Simulation summary

rev-vdW-DF2 gives Co(iPr-amd)2 adsorbed on Co/Si-terminated CoSi(100) precovered with 2.6 CH3 per nm² (1.56 nm² cell, iPr-amd: N,N'-diisopropylacetamidinate) (remark: this method missed its lab check on clean surfaces; a bond is so stretched that an adsorbate may be little more than its pieces; close to its periodic image, so may depend on the cell's size) a change in adsorbate binding energy from the clean surface (positive = weakened, negative = strengthened) of 1.07 eV.
DD-r2SCAN predicts that N at an interstitial site paired with C at a substitutional site in silicon (Si) (net spin 0 μB at charge +1 and 1 μB at charge 0) has an offset ΔQ of the potential energy curve minima for charge states +1 and 0 of 1.74 amu^½ Å and a largest atomic displacement between the +1 and 0 charge states of 0.31 Å.
LDA + Kubo-Greenwood on PBEsol geometries gives randomly placed Ta atoms on Al sites in NiAl in Pm-3m (6.1 per 100 lattice sites, or 12% of the Al sites, begun with parallel moments, atoms at rest, averaged over directions, two spin channels in parallel) (remark: spin mixing could raise it) a residual resistivity ρ0 of 65.7 uOhm cm and a specific residual resistivity of the defects ρ0/c of 11 μΩ cm per % of sites.
LC-ωPBE-D3(BJ)/SMD//B3LYP-D4 gives In-N bond breaking by HCl(aq) in InN modeled as an In(OH)2(H2O)-NHIn(OH)2(H2O) cluster (3 further explicit waters, etchant at 1 mol/L, its parts already together, a path on which the metal first binds the new group) (remark: this method missed its lab check; includes the metal's uptake of water; the metal may hold too few waters; forms with a further bridge, which can be much lower, were left out) a Gibbs free energy of association of the separated reactants into the reactant complex at 25 °C of -86.7 kJ mol⁻¹, a free energy of the In–Cl bond-forming transition state TS1 relative to the isolated reactants at 25 °C of -67.6 kJ mol⁻¹, a G_rel of the intermediate after coordination of a new non-water ligand to the metal and before bond cleavage (25 °C, reference: separated reactants) of -104.4 kJ mol⁻¹, a free energy of the second transition state (In–N bond breaking and hydrogen transfer) with respect to the isolated reactants at 25 °C of -43.5 kJ mol⁻¹ and a Gibbs free energy change from the separated reactants to the product complex at 25 °C of -119.7 kJ mol⁻¹.
rev-vdW-DF2 predicts that an ordered monolayer of the phosphonic acid C12H24F3O3P (R-PO(OH)2 → RPO3H* + ½ H2, R = 12,12,12-trifluorododecyl) on bare Pt(111) (5 molecules per nm², 1 per cell) (remark: this kind of calculation missed its lab check; such changes were mostly too negative; includes a rearrangement of the surface) has a ΔWF upon coating of -0.46 eV.
PBEsol on r2SCAN geometries predicts that vacancy-mediated Bi diffusion in tantalum hemicarbide (Ta2C) in P-3m1 (on Ta's site, paired with a vacancy of Ta) (remark: not checked against measurements) has a solute–vacancy binding energy (positive = attractive) of 2.53 eV.
PBE0-D3(BJ) on r2SCAN+rVV10 geometries gives the reaction Sn-O + H2 → Sn-H + H-O of one molecule with one Sn-O bond in ZnSnO3 in the amorphous state (at one 1.96 Å bond picked for a low product, with the attacked Sn bonded to 5 O, and the leaving O to 1 Sn and 2 Zn at angles of 110° and 112° to the bond) (remark: the same calculation in r2SCAN+rVV10 missed its lab check on reaction energies; a learned potential made the glass; other bonds change too; the search is unsure in glasses with a metal; reducing the cations instead may be far more favourable; the attacked bond doesn't fully break) a ΔE_rxn (vs. free molecule + empty glass, negative = favourable) of 0.03 eV.
PBEsol ΔSCF on r2SCAN+rVV10 geometries gives an N atom (bonded to 2 N, and to W of the surface) of intact adsorbed benzotriazole on bare W(110) (coverage 0.88 per nm²) (remark: not checked against measurements) a core-level N 1s binding-energy shift (relative to N bonded to 2 N in gaseous benzotriazole, after adding the adsorbate-free surface's work function) of -1.99 eV.
DFT-HSE06 predicts that substitutional Na on the Mg site in magnesium oxide (MgO) (charge 0, spin 1/2, about Cs symmetry, nucleus: O with 5 Mg at 2.02 to 2.12 Å and 1 Na at 2.21 Å, 3.09 Å from the atom with the most spin) (remark: HSE06, which gave the structure, may spread the hole too far; its structure isn't quite that of the measured centre; the sign means little, as η is near 1) has an eQV_zz/h at the ¹⁷O nucleus of -1.40 MHz and an EFG asymmetry parameter η of 0.99.
RPBE on r2SCAN geometries predicts that substitutional Hf on the Zr site in zirconium nitride (ZrN) in Fm-3m (remark: not checked against measurements) has a defect formation energy of dissolved Hf, chemical potentials fixed by bulk Hf and bulk Zr of 0.12 eV.
PBEsol ΔSCF on HSE06 geometries predicts that an O atom (bonded to 1 H at 1.02 Å and 2 Al at 1.75 to 1.81 Å; bonded to the added H; 3.6 Å into the amorphous Al2O3 from the interface) at interstitial H (charge +1; 4.1 Å into the amorphous Al2O3 from the interface) in a stack of a-Al2O3 on a-In3GaZn2O8 (remark: atoms' shifts narrowly missed their lab check; one small model of the interface; includes a wider rearrangement of the stack) has an O 1s core-level shift with respect to the mean binding energy in the interior of a-Al2O3 without the defect of 1.22 eV, an initial-state part of ΔEB(O 1s) w.r.t. the mean EB of interior sites in amorphous Al2O3 with the defect absent of 0.88 eV and an O 1s final-state shift, referenced to the mean peak position in the interior of the pristine amorphous Al2O3 of 0.34 eV.
DFT-PBEsol predicts that Nb solute at the Σ5(310)[001] STGB in fcc Cu (one solute atom per 0.81 nm²) (remark: the same calculation in r2SCAN missed its lab check) has an E_seg at the most favorable segregation site, relative to a substitutional site in bulk Cu (negative if bound) of -1.20 eV.